Simulation summary

## rhombohedral BY (R-3m, #166), (0001) facet
r2SCAN+D4 results
WF: 3.83 eV

## orthorhombic CuFeSeTe (Pmm2, #25)
DFT-r2SCAN results
incompressibility: 63 GPa

## tetragonal BNb2 (P4_2/mnm, #136), (110) facet
DFT-r2SCAN results
surface energy γ: 2.61 J m-2

## MgZn7Se8 (F-43m)
r2SCANh results
ε∞: 5.78
lowest optical phonon frequency at Γ: 55 cm-1
maximum zone-center phonon frequency with LO-TO splitting: 321 cm-1

## monoclinic OsPS (P2_1/c, #14), (001) facet
r2SCAN+rVV10 results
surface energy γ: 1.77 J m-2

## orthorhombic O5WZr (Pmmn, #59)
r2SCAN+U results
magnetic moment: 0.00 μB per atom

## Hg2AsP3 (P21), temperature: 300
r2SCAN+rVV10 results
c-axis κ_lat at 300 K from first-principles Boltzmann transport (r²SCAN): 1.15 W/m-K

## rhombohedral Ba7Fe2NaNb3O24Ti3 (R3m, #160)
PBEsol+U results
remark: without LO-TO splitting
highest-frequency Γ mode without LO–TO splitting: 799 cm-1

## stannite CuGaSe4Zn2 (I-42m, #121), carriers: electrons
full matrix elements in PBEsol, on HSE06's bands results
μn computed using full matrix elements: 1300 cm²/(V s)

## Sr8Zr2Ta19Fe19Co2Sb21S8 (Imm2), gap: HSE06, wavelength: 365, period: 100, width: 30, height: 150
Meep, on r2SCAN with the gap of HSE06 results
wire-grid polarizer extinction ratio at 365 nm: 40.7 dB
TM transmittance of the wire-grid polarizer at 365 nm: 63 %

## Li2SiS3 (Cmc21)
r2SCAN+rVV10 results
orientation-averaged dn/dp: 12.83 10⁻³ per GPa
highest photoelastic stress coefficient: 6.41 per TPa
maximum M2 (longitudinal acoustic mode): 4.33 10⁻¹⁵ s³/kg
max. Brillouin FOM (n⁷p²/ρv): 318 10⁻⁹ m² s/kg

## orthorhombic GeS2Y3 (Immm, #71)
DFT-r2SCAN results
crystal density: 4.91 g/cm³
formation energy ΔEcp relative to the most competing phases: -9 meV/atom
atomization energy per atom: 5.64 eV per atom
density of states at the Fermi level: 0.26 per eV per atom